compound; system; theory; min. Hf-F bond distance [Å]; largest bonded Hf–F distance [Å]; adsorbate–substrate bond distance d(Hf–F) [Å]; height relative to the topmost heavy atom of the surface before adsorption [Å]
(0001) face of beta-Si3N4 with surface densities of 6.0 nm⁻² F and 6.0 nm⁻² NH; Hf atom (bonded to 4 F, and to F of the surface) of intact adsorbed HfF4, adsorbate coverage of 0.67 per nm²; r2SCAN+rVV10; 1.88; 1.91; 2.31; 2.2